First-principles data

ordered Hf₀.₅Zr₀.₅O₂ [#2], strontium at the zirconium position, ordered alloy by DD-RSH-CAM (remark: this charge state isn't settled) → Sr–O nearest-neighbour bond length for charge +2 2.25 Å, Sr displacement from the ideal lattice site, charge state +2 0.13 Å